Computed values

Crystal  Case  Theory  Remark  Shortest Si–C bond length [Å]  Length of the longest silicon–carbon bond [Å]  Si-N bond distance [Å]  z coordinate relative to the highest non-hydrogen atom of the slab without adsorbate [Å]
zinc-blende ZnS(110) with as many H2S as top-layer Zn, one in three dissociated to SH and H  Si atom (in C5H16NSi, which has no bond to the surface; bonded to 3 C and N) of reacted SiMe3(NMe2) (turned into C5H16NSi (with H from the slab, with no bond to the surface)), adsorbate coverage of 0.82 per nm²  r2SCAN+rVV10  the surface is metastable, as it has a lower form; other products may be lower  1.85  1.86  1.85  3.3